First-principles data

At the DFT-HSE06 level, Pb$_5$SnTe$_6$ (C2/m) shows a volume of 34 Å³/atom.